Simulation summary

Task: estimate the DFT-HSE06 result for the (100) surface of LuCu2Si2 in I4/mmm (3.9 Å film).
Answer: calculated electronic band gap 0.00 eV
In experiments on bulk LuCu2Si2 (I4/mmm), the band gap is 0 eV (a metal, no gap).

Task: estimate the BEEF-vdW result for the (100) surface of Ta2NbGa2 in P4/mbm (6.8 Å film).
Answer: workfunction 4.49 eV

Q: What does DFT-r2SCAN give for Ta3WMo2 in No. 65?
A: The unit-cell parameter a is 4.642 Å, the unit-cell edge length b is 9.652 Å, the lattice parameter c is 4.475 Å, the mass per unit volume is 15.22 g/cc, the average nearest-neighbor distance is 2.755 Å and the shortest nearest-neighbor distance is 2.754 Å.

Q: What does PET-MAD-S 1.6 (machine-learned potential) give for a (010)-oriented surface of BaSi2 in No. 12 (6.3 Å thick film)?
A: The surface formation energy is 0.58 J/m^2.

Q: What does DFT-PBEsol give for La2NiAl4Ge2 in I4/mmm?
A: The C33 is 193.2 GPa, the C44 is 49.43 GPa, the Poisson's ratio from the Hill-averaged bulk and shear moduli is 0.225, the speed of sound (longitudinal, polycrystalline) is 5.385 km s⁻¹, the transverse acoustic velocity vT in polycrystalline form is 3.208 km s⁻¹ and the Debye characteristic temperature from elastic data is 391.5 K.

Task: estimate the r2SCAN+rVV10 result for Ni substituting for Cu in chalcopyrite CuInSe2 in I-42d (25% Ni).
Answer: total spin moment per cell 1.042 μB and highest spin moment of any atom 0.889 μB

Task: estimate the HSE12 result for a neutral aluminum monovacancy (V_Al) (site 1 of 3) in Ca2Pt3CuAl4 in No. 115 (cell size N_atoms = 30).
Answer: near-Fermi-level density of states (DOS, window half-width ≈ 0.4 eV) 0.351 states/eV per atom

Q: What does r2SCAN+rVV10 give for Pt substituting for Ni in MnPdNiAu in I-4m2 (1 in 8) (remark: doubtful)?
A: The near-Fermi-level density of states (DOS, window half-width ≈ 0.4 eV) is 0.649 states/eV per atom, the spin polarization ratio near the Fermi energy is -8.53 %, the total spin moment per cell is 0.958 μB and the highest spin moment of any atom is 4.189 μB.

Task: estimate the DD-RSH-CAM result for I substituting for Br in Sr4BiTe2Br in I4/mmm (1 in 4).
Answer: calculated width of the largest electronic gap close to EF 1.919 eV and calculated ε(lowest unoccupied) − ε(highest occupied) 1.919 eV

Task: estimate the r2SCAN+D3(BJ)+SOC result for the (11-20) surface of SrCuGe in P-6m2 (6.2 Å film).
Answer: workfunction 3.12 eV

Q: What does DFT-PBEsol give for a (110) slab of PdSn (t ≈ 10 Å, outermost Sn atoms replaced with Si)?
A: The near-Fermi-level density of states (DOS, window half-width ≈ 0.2 eV) is 0.345 states/eV per atom.

Task: estimate the r2SCAN+SOC result for a (11-20)-oriented surface of YAuSi in No. 187 (8.5 Å thick film).
Answer: surface formation energy 1.55 J/m^2

Task: estimate the DFT-HSE06 result for aluminum at the gallium position (Al_Ga) in Ti6Ga2P in No. 189 (sublattice concentration 1/6).
Answer: energy of substitution 0.48 eV

Q: What does DFT-HSE06 give for Sr2Ni4GeSi in No. 164?
A: The near-Fermi-level density of states (DOS, window half-width ≈ 0.4 eV) is 0.429 states/eV per atom.

Task: estimate the DFT-HSE06 result for phosphorus at the oxygen position (P_O) (site 3 of 7) in Al2Ti2GeO9 in No. 12 (sublattice concentration 1/18).
Answer: calculated ε(lowest unoccupied) − ε(highest occupied) 0.000 eV

Task: estimate the DFT-PBEsol result for a (11-20)-oriented surface of RbCdInCl6 in No. 149 (10.0 Å thick film).
Answer: surface formation energy 0.18 J/m^2